{"formula": "bare Ru(0001) slab", "case": "surface Ru atom (bonded to H and 9 Ru, and to C of the adsorbate; 0.1 Å above the adsorbate-free surface's top heavy atom) beside reacted HCOOH (split into CHO2 (on Ru) and H (on Ru)), surface coverage 0.99 nm⁻²", "xc": "r2SCAN on r2SCAN+rVV10 geometries", "remark": "other products may be lower", "Ru Bader charge (ground state) [e]": 0.14, "Bader atomic charge q(Ru) in the core-hole final state, hole charge counted [e]": -0.17}
{"formula": "bare (110) face of RuAl", "case": "surface Ru atom (bonded to 6 Al and 4 Ru, and to C of the adsorbate; 0.1 Å above the adsorbate-free surface's top heavy atom; one of 2 alike) beside intact adsorbed CoCp(CO)2, surface coverage 1.00 nm⁻²", "xc": "r2SCAN on r2SCAN+rVV10 geometries", "Ru Bader charge (ground state) [e]": -1.26, "Bader atomic charge q(Ru) in the core-hole final state, hole charge counted [e]": -1.22}
{"formula": "(101)-oriented α-cristobalite SiO2 with a single-silanol surface concentration of 4.9 × 10¹⁴ cm⁻²", "case": "Ru atom (in C2HO3Ru; bonded to 2 C and O, and to 2 O of the surface) of the adsorbed product of the step O-Ru(C5H5)(CO)2* + H2O → O-Ru(OH)(CO)2* + CpH (earlier: RuCpEt(CO)2 binds at O-H and loses Et as C2H6), surface coverage 0.61 nm⁻²", "xc": "r2SCAN on r2SCAN+rVV10 geometries", "remark": "the product may have lower forms", "Ru Bader charge (ground state) [e]": 1.21, "Bader atomic charge q(Ru) in the core-hole final state, hole charge counted [e]": 0.95, "adsorbate Bader electron gain in the core-hole state (overstates charge transfer)": 0.41}